First-principles data

A Hf atom (bonded to 7 O at 2.08 to 2.83 Å; 2.3 Å from the defect's centre; 3.0 Å into the amorphous HfO2 from the electrode's outer plane) at an O vacancy (4.3 Å into the amorphous HfO2 from the electrode's outer plane) in a stack of TiN(001)/a-HfO2/TiN(001) MIM structure was studied in PBEsol ΔSCF on r2SCAN geometries (remark: atoms' shifts narrowly missed their lab check; one small model of the interface; the stack has a lower, rebuilt form; a final state screened by an electron from the metal, up to 1 eV under the poorly screened one; the oxide's binding energies are probably too high), where its ΔBE (Hf 4f, Fermi-referenced solid minus vacuum-referenced HfF4 gas) equals -8.17 eV.